amorphous InGaZnO₄ quenched at 3 K/ps, O atom (bonded to 1 In, 1 Ga and 2 Zn at 1.86 to 2.17 Å) (the higher in coupling of 2 such), defect-free quenched configuration #1
functional: LAK on r²SCAN geometries
remark: such values missed their lab check; a learned potential made the glass
¹⁷O NMR quadrupolar coupling parameter C_Q: 2.65 MHz

bare Ru(0001), tricarbonyl(1,3-cyclohexadiene)ruthenium adsorbed on a full inhibitor layer of trimethoxy(propyl)silane (bound by Si(nPr)(OMe)3 → SiC6H15O3* + ½ H2; 1.9 per nm²), less one molecule per cell,, 1.57 nm² cell, gas at 10 Pa
functional: transition-state theory on r²SCAN+rVV10
remark: not checked against measurements; with estimated vibrations
log10(equilibrium coverage) of the molecularly adsorbed species at 250 °C, as a fraction of sites and with reactions neglected: -4.2

α-cristobalite SiO₂(101) with a single-silanol density of 4.9 nm⁻², band of the bend of CH bonded to two C and Hf (the 4th highest in wavenumber of 5 such; 2 modes per cell) at the reacting site before the step O-Hf(C5H5)(NMe2)2* → O-HfH(C5H5)(NMe2)* + MeN=CH2 (earlier: HfCp(NMe2)3 binds at O-H and loses NMe2 as HNMe2), 1.6 nm² surface cell
functional: GGA-PBEsol
remark: such values missed their lab check in r2SCAN+rVV10
intensity-weighted mean harmonic frequency: 878 cm^-1

hydrogen-passivated silicon (001) 2×1 surface at −1.5% strain parallel to the surface, reaction H* + H* → H2(g) (recombinative desorption) at neighbouring atoms of two dimers in one row (Si-H and Si-H), 2.29 nm² supercell
functional: transition-state theory on HSE06-D3(BJ)//r²SCAN+rVV10
remark: r2SCAN+rVV10 missed its lab check on barriers
log10 of the rate constant in s⁻¹ at 400 °C: -2.9
log10 of the rate constant in s⁻¹ at 600 °C: 1.1
log10 of the rate constant in s⁻¹ at 800 °C: 3.5
log10 of the rate constant in s⁻¹ at 1000 °C: 5.2

monoclinic HfO2 [P21/c], interstitial Mo, net spin 2 μB at charge +4 and 1 μB at charge +3
functional: HSE
remark: the spin is unsure; an unsure charge correction; such values missed their lab check
relaxation energy in charge state +4, from the equilibrium geometry of charge state +3: 0.84 eV
Huang–Rhys factor S for relaxation in charge state +4 from the geometry of charge state +3: 19
energy of the effective phonon mode at charge +4, 1D configuration coordinate for the +4/+3 transition: 36 meV
relaxation energy in charge state +3, from the equilibrium geometry of charge state +4: 0.85 eV
Huang–Rhys factor S for relaxation in charge state +3 from the geometry of charge state +4: 19
energy of the effective phonon mode at charge +3, 1D configuration coordinate for the +4/+3 transition: 36 meV

Ti-doped polar orthorhombic HfO₂ (Pca2₁) with Ti on 6.25% of cation sites, (001) layer under equibiaxial strain of -1%, one Hf₃₀Ti₂O₆₄ special quasi-random cell, domain-wall-free switching through Pbcm with oxygen displaced across the cation layers
functional: r²SCAN
remark: the same calculation in r2SCAN+rVV10 missed its lab check; real films switch at far lower fields
theoretical intrinsic coercivity from the steepest slope of the polarization-reversal path, forward: 18.3 MV/cm
ideal coercive field from the steepest point of the switching energy profile, backward: 18.3 MV/cm

In substituting for one Mo atom 0.7 Å beneath the stepped Mo(321) surface
functional: RPBE on rescaled rev-vdW-DF2 geometries
remark: the same calculation in rev-vdW-DF2 missed its lab check on pure metals; run without spin, though it may be magnetic
ΔE_sub (In from InH₃(g) − 3/2 H₂(g), Mo to Mo(s)): -2.60 eV
segregation energy relative to the equivalent site 4.0 Å below the surface (negative if this site is favored): -2.02 eV

OH/H-terminated Si₀.₅Ge₀.₅(100) (OH on Si and H on Ge in each dimer, alternating sides of the row), etch step (*Ge)(*GeH)(*Si)Si(OH) + HF(g) → (*Ge)(*Si)SiF(OH) + *GeH2 (HF breaking the Si-Ge dimer bond), Si site with initial bond lengths Si–O 1.66 Å, Si–Si 2.36 Å, Si–Ge 2.40 and 2.46 Å, cleavage of the 2.46 Å bond, 1.22 nm² surface cell
functional: r²SCAN+rVV10
remark: its k-points omit Γ, so the gap may be too wide; one random arrangement of the alloy
energy of the highest occupied state of the initial slab, referenced to vacuum: -4.72 eV
lowest unoccupied orbital energy of the initial slab on the absolute vacuum scale: -3.24 eV

reaction of HF₂⁻(aq) with the low-k SiOCH model cluster SiF₃-CH₃ that cleaves the Si–C bond, no further explicit waters, etchant at 1 mol/L, associative path
functional: ωB97M-V/SMD//B3LYP-D4
remark: this method missed its lab check; with so few waters the separated reactants lie too high, so the etchant seems too reactive
ΔG of the reactant complex vs. separated reactants (25 °C): 27.2 kJ mol⁻¹
G_rel of the intermediate (adduct, 25 °C, separated reactants as reference): -10.0 kJ mol⁻¹
Gibbs energy of the second transition state relative to the separated reactants (Si-F forms, Si-C breaks and H transfer, 25 °C): 104.1 kJ/mol
Gibbs free energy change from the separated reactants to the product complex at 25 °C: -132.6 kJ mol⁻¹

the aqueous equilibrium [Cd(H2O)7]²⁺ + C6H5O7³⁻ ⇌ [Cd(C6H5O7)(H2O)5]⁻ + 2 H2O, ligand, in any protonation state: citrate
functional: ωB97M-V/C-PCM//B3LYP-D4 with no outer waters
remark: the same calculation in ωB97M-V/SMD missed its lab check
common logarithm of the equilibrium binding constant at 25 °C: 24.9

Cu (111), bare, reaction C4H9S* + H2O → BuSH + OH* at a full inhibitor layer of butanethiol (bound by BuSH → C4H9S* + ½ H2; 6.1 per nm²), surface cell area 1.48 nm²
functional: RPBE//r²SCAN+rVV10
remark: r2SCAN+rVV10 missed its lab check on layers' densities and losses
reaction energy with the products still adsorbed, referenced to the separated reactants: 1.81 eV
reaction energy between isolated reactants and isolated products: 0.24 eV
reaction energy between isolated reactants and isolated products, surface annealed: 0.15 eV
desorption energy of the gaseous by-product: -1.57 eV

β-gallium oxide, iron at an interstitial site
functional: r²SCAN with HSE06 band edges
remark: a lower state may be missing; less sure for a partly filled d or f shell; an unsure finite-size correction; the carriers may be the host's own; a charge may not be stable; the host's gap may be too narrow
ε(4+/3+) − Ev: 0.55 eV
Ec − ε(4+/3+): 3.64 eV